BaGa$_2$O$_4$ (C2, #5) by r²SCAN → energy of formation -2.44 eV per atom
Rh$_4$Co (I4/m, #87) by PBEsol → elastic constant C13 199.0 GPa, elastic constant C33 410.3 GPa, elastic constant C44 195.7 GPa, largest spin moment on one atom 1.555 μB, Poisson's ratio (Hill average) 0.260, longitudinal speed of sound in a polycrystal 6.296 km/s
In$_2$GaAsP$_2$ (Imm2, #44) by PBEsol → energy of formation -0.25 eV per atom
CdScAu2Si2 (P-6m2) by HSE06 → theoretical band gap 0.00 eV